Task: estimate the r2SCAN+rVV10 result for trigonal K3Ag2PbCl9 [P-3m1].
Answer: atomic volume 28.0 Å³/atom

Task: estimate the r2SCAN shifted to the HSE06 gap result for monoclinic KNa2PbF8 [P2/m].
Answer: zero-frequency electronic refractive index 1.43, ion-clamped dielectric constant 2.06, n at 589 nm 1.45, optical birefringence (λ → ∞) 0.123, birefringence value (Δn) at λ = 589 nm 0.143 and constringence 37

Task: estimate the DFT-r2SCAN result for TiVAg [I4/mmm].
Answer: plasma frequency 3.75 eV, r.m.s. Fermi speed 3.28 ×10⁵ m/s, product of electrical resistivity ρ and carrier mean free path λ 12.5 ×10⁻¹⁶ Ω m², lowest Drude plasma frequency 3.40 eV, highest plasma frequency ω_p in any direction 3.91 eV and resistivity–mean free path product along the best axis 11.1 ×10⁻¹⁶ Ω m²

Q: What does r2SCAN+rVV10 give for monoclinic Ag2CuSnSe3S [Cm]?
A: The minimum Cu–S interatomic distance is 2.25 angstrom, the minimum Cu–Se interatomic distance is 2.39 angstrom, the minimum Sn–S interatomic distance is 2.44 angstrom and the minimum Ag–S interatomic distance is 2.48 angstrom.

Task: estimate the DFT-r2SCAN result for monoclinic AgInGa2 [P21/m].
Answer: reflectance at 450 nm 78 %, reflectance at 550 nm 77 %, reflectance at 633 nm 75 % and reflectance at 650 nm 75 %

Task: estimate the DFT-r2SCAN result for orthorhombic Ba2Fe4CP3 [Amm2].
Answer: d ln M/d ln V 1.85 and K 67.2 GPa

Q: What does DFT-r2SCAN give for hexagonal Rb2BO3 [P63/mmc]?
A: The conduction-band effective mass parallel to the ab plane is 7.0 m_e and the m_e* along c is 20 m_e.

Task: estimate the DFT-HSE06 result for triclinic C34H42Si4 [P-1].
Answer: calculated energy band gap 1.75 eV